Simulation summary

With DFT-r2SCAN, we obtain for CaRhSn5 in P4/mmm a colour CIELAB (L*) of 84, a colour CIELAB (a*) of -1, a colour CIELAB (b*) of 0.00 and a colour CIELAB (C*) of 1.